amorphous InGaZnO4 (cooled at 3 K/ps), In atom (bonded to 5 O at 2.10 to 2.27 Å), defect-free, quenched sample 5 by r2SCAN with semicore states (remark: such values missed their lab check, which had only other elements; a learned potential made the glass; the sign means little, as η is near 1) -> indium-115 quadrupolar coupling C_Q 149 MHz
amorphous 10:1:1 indium-gallium-zinc oxide, In atom (bonded to 6 O at 2.08 to 2.35 Å), pristine, quenched model 4 by HSE06 on r2SCAN geometries (remark: such values missed their lab check, which had only other elements; a learned potential made the glass) -> indium-115 quadrupolar coupling C_Q -239 MHz
amorphous 2:1:1 indium-gallium-zinc oxide, In atom (bonded to 6 O; 3.87 Å from the defect) (the higher in coupling of 2 such) at an O vacancy holding two H (charge 0; as two H on metals; the missing O was bonded to 2 In and 2 Zn; nearest metals Zn at 2.0 Å, In at 2.1 Å, In at 2.2 Å, Zn at 2.5 Å and Zn at 3.4 Å) by LAK on r2SCAN geometries (remark: such values missed their lab check, which had only other elements; a learned potential made the glass) -> indium-115 quadrupolar coupling C_Q 237 MHz
a-InGaO (In:Ga = 3:1), In atom (bonded to 6 O at 2.13 to 2.45 Å), pristine, quenched model 2 by r2SCAN with semicore states (remark: such values missed their lab check, which had only other elements; a learned potential made the glass) -> indium-115 quadrupolar coupling C_Q -114 MHz
amorphous In-Zn oxide (In:Zn = 1:1), In atom (bonded to 5 O at 2.11 to 2.24 Å), defect-free, quenched sample 4 by HSE06 on r2SCAN geometries (remark: such values missed their lab check, which had only other elements; a learned potential made the glass) -> indium-115 quadrupolar coupling C_Q 187 MHz
amorphous 4:2:3 indium-gallium-zinc oxide, In atom (bonded to 6 O; 3.81 Å from the defect) at an O vacancy holding one H (charge +1; as H on metal; the missing O was bonded to 2 In and 2 Ga; nearest metals Ga at 1.8 Å, Ga at 2.1 Å, In at 2.5 Å, In at 2.5 Å and Zn at 3.2 Å) by LAK on r2SCAN geometries (remark: such values missed their lab check, which had only other elements; a learned potential made the glass) -> indium-115 quadrupolar coupling C_Q 173 MHz
amorphous 3:1:2 indium-gallium-zinc oxide, In atom (bonded to 5 O; 3.28 Å from the defect) at interstitial H (charge -1; as H on metal; nearest metals Zn at 1.6 Å, Zn at 1.7 Å, Ga at 3.1 Å, In at 3.3 Å and In at 3.3 Å) by LAK on r2SCAN geometries (remark: such values missed their lab check, which had only other elements; a learned potential made the glass; usually not the lowest form at this charge) -> indium-115 quadrupolar coupling C_Q -415 MHz
amorphous In-Zn oxide (In:Zn = 5:1), In atom (bonded to 5 O; 3.69 Å from the defect) at an O vacancy holding one H (charge +1; as H on metal; the missing O was bonded to 3 In and 1 Zn; nearest metals In at 2.0 Å, Zn at 2.5 Å, In at 2.6 Å, In at 2.8 Å and In at 3.0 Å) by LAK on r2SCAN geometries (remark: such values missed their lab check, which had only other elements; a learned potential made the glass) -> indium-115 quadrupolar coupling C_Q 158 MHz
amorphous 4:1:1 indium-gallium-zinc oxide, In atom (with a share of the trapped electrons; neighbours O at 2.10, 2.11, 2.11, 2.15 and 2.53 Å; nearest metal In at 2.88 Å; 6.21 Å from the defect) at interstitial H (charge -1; as a hydroxyl; nearest metals Zn at 2.2 Å, In at 2.4 Å, In at 2.6 Å, Ga at 2.7 Å and Zn at 3.2 Å) by r²SCAN (remark: such values missed their lab check, which had only other elements; a learned potential made the glass; the structure isn't a minimum in HSE06; metals trap two of the electrons, and in HSE06 such forms are almost never as stable as charge +1; includes a lasting rearrangement of the glass) -> indium-115 quadrupolar coupling C_Q 225 MHz, quadrupolar asymmetry 0.37
amorphous 2:3:1 indium-gallium-zinc oxide, In atom (bonded to 6 O; 3.75 Å from the defect) at interstitial H (charge +1; as a hydroxyl; nearest metals Ga at 2.4 Å, Zn at 2.8 Å, In at 2.8 Å, In at 3.4 Å and In at 3.5 Å) by r²SCAN (remark: such values missed their lab check, which had only other elements; a learned potential made the glass) -> indium-115 quadrupolar coupling C_Q -308 MHz, quadrupolar asymmetry 0.20
a-In₂O₃, In atom (bonded to 6 O; 3.84 Å from the defect) at an O vacancy (charge 0; the missing O was bonded to 3 In; nearest metals In at 1.9 Å, In at 2.4 Å, In at 3.1 Å, In at 3.7 Å and In at 3.8 Å) by HSE06 on r2SCAN geometries (remark: such values missed their lab check, which had only other elements; a learned potential made the glass; the structure isn't a minimum in HSE06; it may ionize in a larger cell; includes a lasting rearrangement of the glass) -> indium-115 quadrupolar coupling C_Q 64 MHz
a-InZnO (In:Zn = 1:2), In atom (bonded to 6 O; 3.66 Å from the defect) at an O vacancy (charge +2; the missing O was bonded to 1 In and 3 Zn; nearest metals Zn at 2.0 Å, Zn at 2.2 Å, In at 2.4 Å, Zn at 2.7 Å and Zn at 3.3 Å) by LAK on r2SCAN geometries (remark: such values missed their lab check, which had only other elements; a learned potential made the glass; includes a lasting rearrangement of the glass) -> indium-115 quadrupolar coupling C_Q 143 MHz